ordered In$_{0.125}$Al$_{0.875}$N [Cm], silicon interstitial (Si$_{i}$), an ordered alloy; HSE06 (remark: the guest may have taken a host atom's site); shortest Si–N separation, defect charge +4 1.74 Å
orthorhombic tantalum(V) nitride, silicon substituting for nitrogen (Si$_{N}$), on the 8f site with 4 Ta neighbours at a mean 2.12 Å; HSE06 (remark: this charge state isn't settled); shortest Si–N separation, defect charge +7 1.73 Å; Si dopant offset from the lattice site at q = +7 1.88 Å; shortest Si–N separation, defect charge +5 1.69 Å; Si dopant offset from the lattice site at q = +5 2.82 Å; shortest Si–N separation, defect charge +1 1.85 Å; Si dopant offset from the lattice site at q = +1 2.29 Å
GaAl7N8 [Cm], Si on N's site, an ordered alloy, on the 2a site with 3 Al + 1 Ga neighbours at a mean 1.91 Å; r2SCAN (remark: this charge state isn't settled); shortest Si–N separation, defect charge +5 1.83 Å; Si dopant offset from the lattice site at q = +5 1.61 Å; shortest Si–Ga separation, defect charge +2 2.32 Å; Si dopant offset from the lattice site at q = +2 0.15 Å; shortest Si–Al separation, defect charge +1 2.27 Å; Si dopant offset from the lattice site at q = +1 0.10 Å
ScAl7N8 [Cm], interstitial Si, an ordered alloy; DD-RSH-CAM (remark: the guest may have taken a host atom's site; this charge state isn't settled); shortest Si–N separation, defect charge +4 1.69 Å; shortest Si–N separation, defect charge +3 1.70 Å
wurtzite gallium nitride [P6$_{3}$mc], silicon substituting for gallium (Si$_{Ga}$); HSE06; shortest Si–N separation, defect charge +1 1.79 Å; Si dopant offset from the lattice site at q = +1 0.00 Å
hexagonal indium nitride, silicon interstitial (Si$_{i}$); r2SCAN; shortest Si–N separation, defect charge +4 1.76 Å